Compound, Space group, System, Theory, Result
BaCaCoN2, C2/m, -, DFT-r2SCAN, density 4.60 g/cm³; energy above competing phases 55 meV/atom; cohesive energy 4.35 eV/atom
Hf-Zn-Al compound HfZnAl₂, P4/mmm, -, DFT-r2SCAN, density 7.56 g/cm³; energy above competing phases -11 meV/atom; cohesive energy 4.18 eV/atom; states at Fermi level 0.24 per eV per atom
antiperovskite Tm₃InN, -, -, r²SCAN+rVV10, shear modulus 80 GPa; Young's modulus 192 GPa
manganese niobium oxide Mn₃Nb₆O₁₁, P-3m1, "gap: HSE06, wavelength: 589, thickness: 500", r²SCAN+U with independent particles and HSE06's gap, spread of the onset of absorption between polarisations 0.00 eV; absorption coefficient at 589 nm 3.27 per μm; limiting solar efficiency of a film 500 nm thick 19.8 %; electronic permittivity by independent particles 8.25
Mn-Fe compound MnFe₅, Amm2, -, "r²SCAN+DMFT at 600 K with a fixed double counting, paramagnetic, from the conductivity under 0.5 eV", plasma energy of the conductivity under 0.5 eV by DMFT 5.17 eV
BaTiOF₄, Pbcm, -, DFT-r2SCAN, computed Kane energy of the transition across the least direct gap 1.01 eV
bismuth indium telluride BiInTe, Pbam, -, r²SCAN+rVV10, bulk modulus 23 GPa
BiRhTe, P213, (201) surface, r²SCAN+rVV10, surface energy 1.18 J/m²
stannite-type Cu₂HgGeTe₄, -, -, "HSE06 with spin-orbit coupling where it matters, over all directions", mean electron mass 0.15 electron masses
lithium copper iron oxide LiCu₄FeO₈, F-43m, -, r²SCAN+U, shear modulus 66 GPa; Young's modulus 174 GPa
Ac-Al-Sn compound Ac₃Al₂Sn₂, Immm, -, r²SCAN+rVV10, volume 31.6 Å³ per atom
tantalum aluminum carbide Ta₄AlC₃, P6₃/mmc, -, "the Boltzmann equation for a metal (r²SCAN, scaled by Ziman's formula, with PBEsol's spin-orbit correction)", "phonon-limited resistivity at 77 K by Ziman's formula in r2SCAN, with any correction for spin-orbit coupling 7.36 μΩ cm"
beryllium cadmium lead arsenide BeCdPb₂As₄, I-42m, -, r²SCAN+rVV10, density 6.66 g/cm³; energy above competing phases 117 meV/atom; cohesive energy 3.01 eV/atom; states at Fermi level 0.05 per eV per atom
Mg-Pt-Sn compound MgPt₂Sn₂, Pmmn, -, r²SCAN+rVV10, density 11.08 g/cm³; energy above competing phases 46 meV/atom; cohesive energy 4.79 eV/atom; states at Fermi level 0.28 per eV per atom
Ni₂(TeO₃)Cl₂, P2₁/m, -, r²SCAN+U, energy of formation -1.14 eV per atom
scandium hafnium nitride Sc₂HfN₂, R-3m, -, DFT-r2SCAN, computed band gap 0.00 eV
NaLi3Sr2Cd12, P-6m2, -, DFT-r2SCAN, energy of formation -0.23 eV per atom
bismuth rhodium sulfide BiRhS, P2₁3, -, DFT-r2SCAN, shear modulus 67 GPa; Young's modulus 170 GPa
AlSbO₃, P2₁/c, -, DFT-HSE06, net moment 0.00 μB per atom
HfZr5C5, C2/m, -, DFT-r2SCAN, energy of formation -0.94 eV per atom
1T-iridium ditelluride, -, -, linear response in r²SCAN, electron-phonon coupling λ 0.92
TiTaSbO₆, P-1, "gap: G0W0, wavelength: 365, pitch: 164, height: 292", "r²SCAN with the gap of G₀W₀@r²SCAN, with independent particles", film's refractive index n at 365 nm 2.45; film's extinction coefficient k at 365 nm 0.00
PbGeS₃, P2₁/c, -, r²SCAN+rVV10, shear modulus 18 GPa; Young's modulus 44 GPa
hafnium digermanide, Cmcm, -, DFT-r2SCAN, bulk modulus 121 GPa